Computed values

crystal; space group; theory; theoretical E_onset − Eg [eV]; optical absorption edge at 10 μm⁻¹ (direct transitions only) [eV]; direct absorption coefficient at 589 nm [per μm]; photovoltaic efficiency limit of a 0.5 μm film from direct optical transitions [%]
PbMnCl6; R-3m, #166; r2SCAN+U+rVV10 shifted to the HSE06 gap; 0.13; 2.30; 1.0; 19.1
RbBa2USe5; Immm; r2SCAN+rVV10 shifted to the HSE06 gap; 0.12; 2.26; 2.6; 24.9